Calculated properties

According to TASK, a 2D form of monoclinic MnSnSe4 [P2/m] (thickness 1 layer) has an ionisation energy of 5.9 eV. At the rVV10 level, a sheet of Mo3S2Se3Te [Cm] (2 layers) shows a directionally averaged hole effective mass (harmonic mean) of 1.774 m_0. According to HSE03, a sheet of SbBO3 [P-1] (4 layers) has a calculated electronic band gap of 4.0 eV. At the HSE12s level, the (010) surface of Zr2CoSi2 [C2/m] (7.7 Å film) shows a N(E) within ~0.2 eV of EF of 0.554 states/eV per atom. According to HSE06, Cs2TiF4Cl2 [C2/m] has a calculated smallest valence-to-conduction band gap at the same k-point of 5.001 eV. At the TM level, magnesium incorporated on the titanium sublattice (Mg_Ti) in orthorhombic TiWSi [Pnma] (on 1 of 8 sublattice sites) shows a N(E) within ~0.4 eV of EF of 0.406 states/eV per atom. At the rMS-RPBEl level, hexagonal HfPtAl [P-62m] shows a N(E) within ~0.4 eV of EF of 0.351 states/eV per atom. At the HSE06 level, cobalt incorporated on the nickel sublattice (Co_Ni) in monoclinic Zr2Ti3Ni2 [C2/m] (on 1 of 8 sublattice sites) shows a N(E) within ~0.4 eV of EF of 0.642 states/eV per atom. According to HSE06, a neutral boron interstitial defect (B_i) in monoclinic Mg3Ni4P4 [C2/m] (periodic cell with 33 atoms) has a N(E) within ~0.4 eV of EF of 0.265 states/eV per atom. According to r²SCAN-L, Hf2Ta3Nb2C7 [I4mm] has a N(E) within ~0.4 eV of EF of 0.303 states/eV per atom. According to rVV10, a neutral hydrogen self-interstitial (H_i) in monoclinic HPbSeBr [C2/m] (periodic cell with 24 atoms) has a total magnetization of the cell of 1 μB and a highest spin moment of any atom of 0.296 μB. According to WC, SrZn2Al5 [Immm] has a N(E) within ~0.2 eV of EF of 0.267 states/eV per atom. At the r²SCAN level, monoclinic Cr3Pd7 [C2/m] (remark: not the ground state) shows a shortest nearest-neighbor distance of 2.643 Å. According to WC, the (001) surface of Tl2TeCl2Br4 [C2/m] (12.1 Å film) (remark: doubtful: it includes the strain energy of another functional's geometry) has a surface energy of 0.0 J/m2. According to LDA, arsenic incorporated on the sulfur sublattice (As_S) (site 4 of 6) in trigonal ordered SnS1.5Se0.5 [P3m1] (on 1 of 18 sublattice sites) (remark: doubtful: it includes the strain energy of another functional's geometry) has a substitutional energy of 2.0 eV. According to HSE06, Zr4Ni4LiAg [P4/m] (remark: doubtful: it includes the strain energy of another functional's geometry) has a formation energy from the elements of -0.3 eV atom⁻¹.